Computed values

Formula	System	Theory	Remark	Result
surface reaction CH2CHO(ads) + O(ads) → CH2CO(ads) + OH(ads) on Mo(110)	-	harmonic transition-state theory on rev-vdW-DF2	this method missed its lab check on barriers	log10 of the forward reaction rate per site in s⁻¹ at unit coverages and 200 °C -2.9; log10 of the forward reaction rate per site in s⁻¹ at unit coverages and 300 °C -0.1; log10 of the forward reaction rate per site in s⁻¹ at unit coverages and 400 °C 1.9; log10 of the site-normalized backward rate constant in s⁻¹ at unit coverages, 300 °C 7.0
breakup of surface-bound CCHCHCCHC into adsorbed CHCCHCHC and a C adatom on the (111) face of rhodium already carrying 4.0 nitrogen atoms per square nanometer	surface cell area 1.01 nm²	harmonic transition-state theory on r²SCAN+rVV10//rev-vdW-DF2	the same calculation in rev-vdW-DF2 missed its lab check on clean surfaces' barriers; the layer rearranges into a higher form than its reference, and a lower one may exist; the slab's lower magnetic state isn't used	200 °C forward rate constant, log10(k/s⁻¹) -3.3; 300 °C forward rate constant, log10(k/s⁻¹) -0.3; 400 °C forward rate constant, log10(k/s⁻¹) 1.8; log10 of the site-normalized backward rate constant in s⁻¹ at unit coverages, 300 °C 1.7
the reaction cyclo[CCCCHCH]* → CCHCHCC* on Ru(10-15)	-	harmonic transition-state theory on r²SCAN+rVV10//rev-vdW-DF2	the same calculation in rev-vdW-DF2 missed its lab check on barriers	200 °C forward rate constant, log10(k/s⁻¹) 11.3; 300 °C forward rate constant, log10(k/s⁻¹) 11.7; 400 °C forward rate constant, log10(k/s⁻¹) 11.9; base-10 logarithm of the reverse reaction rate constant in s⁻¹ at 300 °C 0.5
the reaction TaNCl2* → TaNCl* + Cl* on N-terminated ε-TaN(10-11)	-	harmonic transition-state theory on r²SCAN+rVV10//rev-vdW-DF2	the same calculation in rev-vdW-DF2 missed its lab check on barriers; no saddle, as the path falls straight to the products	200 °C forward rate constant, log10(k/s⁻¹) 8.2; 300 °C forward rate constant, log10(k/s⁻¹) 9.0; 400 °C forward rate constant, log10(k/s⁻¹) 9.5; log10 of the site-normalized backward rate constant in s⁻¹ at unit coverages, 300 °C 7.9
SiCl3OH* dissociation to SiCl3* + OH* over the Ru/Si-terminated CsCl-type RuSi(110) slab	-	harmonic transition-state theory on RPBE//rev-vdW-DF2	DFT didn't follow the whole path; the reactant is unbound in this method, so this means little	200 °C forward rate constant, log10(k/s⁻¹) 2.3; 300 °C forward rate constant, log10(k/s⁻¹) 4.1; 400 °C forward rate constant, log10(k/s⁻¹) 5.3
surface reaction CCH2CH2CCCH2CHC(ads) + O(ads) → CCH2CH2CCCHCHC(ads) + OH(ads) on Ir(111)	-	harmonic transition-state theory on rev-vdW-DF2	this method missed its lab check on barriers; a much lower path may exist	log10 of the forward reaction rate per site in s⁻¹ at unit coverages and 200 °C -0.7; log10 of the forward reaction rate per site in s⁻¹ at unit coverages and 300 °C 1.8; log10 of the forward reaction rate per site in s⁻¹ at unit coverages and 400 °C 3.6; log10 of the site-normalized backward rate constant in s⁻¹ at unit coverages, 300 °C 3.8
bond cleavage in Mo(NH3)Cl* yielding Mo(NH2)Cl* and H* on the Mo/N-terminated (001) facet of β-phase Mo2N	-	harmonic transition-state theory on optB88-vdW//rev-vdW-DF2	the same calculation in rev-vdW-DF2 missed its lab check on barriers	200 °C forward rate constant, log10(k/s⁻¹) 6.2; 300 °C forward rate constant, log10(k/s⁻¹) 7.1; 400 °C forward rate constant, log10(k/s⁻¹) 7.8
the reaction Al(CH3)(Cp)* → Al(CH3)* + (Cp)* on Al-terminated θ-CuAl2(001)	-	harmonic transition-state theory on r²SCAN+rVV10//rev-vdW-DF2	the same calculation in rev-vdW-DF2 missed its lab check on barriers; a bond is so stretched that an adsorbate may be little more than its pieces	200 °C forward rate constant, log10(k/s⁻¹) 12.2; 300 °C forward rate constant, log10(k/s⁻¹) 12.2; 400 °C forward rate constant, log10(k/s⁻¹) 12.2
reaction Ni(tmeda)Cl* + AlH(CH3)2Cl* → NiH(tmeda)Cl* + Al(CH3)2Cl* on Al/Ni-terminated NiAl(110)	tmeda: tetramethylethylenediamine	harmonic transition-state theory on RPBE//rev-vdW-DF2	an earlier saddle may be higher; further bonds break past the saddle	log10 of the forward reaction rate per site in s⁻¹ at unit coverages and 200 °C 8.9; log10 of the forward reaction rate per site in s⁻¹ at unit coverages and 300 °C 9.4; log10 of the forward reaction rate per site in s⁻¹ at unit coverages and 400 °C 9.8; log10 of the site-normalized backward rate constant in s⁻¹ at unit coverages, 300 °C 3.3
reaction TiCpCl* → TiCl* + (Cp)* on Si-terminated C54-TiSi2(111) precovered with 8.8 Si per nm²	surface cell area 1.36 nm²	harmonic transition-state theory on optB88-vdW//rev-vdW-DF2	the same calculation in rev-vdW-DF2 missed its lab check on clean surfaces' barriers; the saddle is mainly another motion than the bond's breaking	200 °C forward rate constant, log10(k/s⁻¹) 0.6; 300 °C forward rate constant, log10(k/s⁻¹) 2.9; 400 °C forward rate constant, log10(k/s⁻¹) 4.4; log10 of the site-normalized backward rate constant in s⁻¹ at unit coverages, 300 °C 11.7
reaction Ti(CH3CH(CH3)O)(NH2)* → Ti(CH3CH(CH3)O)* + NH2* on N/Ti-terminated TiN(100)	-	harmonic transition-state theory on optB88-vdW//rev-vdW-DF2	the same calculation in rev-vdW-DF2 missed its lab check on barriers	200 °C forward rate constant, log10(k/s⁻¹) -9.8; 300 °C forward rate constant, log10(k/s⁻¹) -5.9; 400 °C forward rate constant, log10(k/s⁻¹) -3.1; log10 of the site-normalized backward rate constant in s⁻¹ at unit coverages, 300 °C 10.5
loss of one H atom from adsorbed CH3N(C)CH2 to the Ni(111) surface, leaving CH3N(C)CH* and H*	-	harmonic transition-state theory on r²SCAN+rVV10//rev-vdW-DF2	the same calculation in rev-vdW-DF2 missed its lab check on barriers	200 °C forward rate constant, log10(k/s⁻¹) 7.1; 300 °C forward rate constant, log10(k/s⁻¹) 8.3; 400 °C forward rate constant, log10(k/s⁻¹) 9.1; log10 of the site-normalized backward rate constant in s⁻¹ at unit coverages, 300 °C 7.8
Langmuir–Hinshelwood step WOCl4* + AlH2* → WOCl3* + AlH2Cl* on W(110)	-	harmonic transition-state theory on optB88-vdW//rev-vdW-DF2	the same calculation in rev-vdW-DF2 missed its lab check on barriers; close to its periodic image, so may depend on the cell's size; the barrier may be far too high, as the path may not begin at the reactant's lowest pose; only an estimate, as no saddle converged	log10 of the forward reaction rate per site in s⁻¹ at unit coverages and 200 °C 7.1; log10 of the forward reaction rate per site in s⁻¹ at unit coverages and 300 °C 8.2; log10 of the forward reaction rate per site in s⁻¹ at unit coverages and 400 °C 9.0; log10 of the site-normalized backward rate constant in s⁻¹ at unit coverages, 300 °C -3.1
dissociation of Al(N(CH3)2)F* into AlF* and N(CH3)2* on Al-terminated γ-TiAl(110)	-	harmonic transition-state theory on r²SCAN+rVV10//rev-vdW-DF2	the same calculation in rev-vdW-DF2 missed its lab check on barriers; the slab's lower magnetic state isn't used	200 °C forward rate constant, log10(k/s⁻¹) 3.0; 300 °C forward rate constant, log10(k/s⁻¹) 4.8; 400 °C forward rate constant, log10(k/s⁻¹) 6.1; log10 of the site-normalized backward rate constant in s⁻¹ at unit coverages, 300 °C 8.6
reaction cyclo[C(CH2CH3)CH2CH2CHCH]* → EtCpH* + H* on Ni/Si-terminated NiSi(111)	EtCpH: 1-ethylcyclopentadiene	harmonic transition-state theory on rev-vdW-DF2	this method missed its lab check on barriers	200 °C forward rate constant, log10(k/s⁻¹) 1.0; 300 °C forward rate constant, log10(k/s⁻¹) 3.1; 400 °C forward rate constant, log10(k/s⁻¹) 4.5; log10 of the site-normalized backward rate constant in s⁻¹ at unit coverages, 300 °C 4.0
loss of one H atom from adsorbed CH3CH(CH2)OH to the Co(0001) surface, leaving CH3C(CH2)OH* and H*	-	harmonic transition-state theory on r²SCAN+rVV10//rev-vdW-DF2	the same calculation in rev-vdW-DF2 missed its lab check on barriers	200 °C forward rate constant, log10(k/s⁻¹) 11.7; 300 °C forward rate constant, log10(k/s⁻¹) 11.8; 400 °C forward rate constant, log10(k/s⁻¹) 12.0; log10 of the site-normalized backward rate constant in s⁻¹ at unit coverages, 300 °C 7.4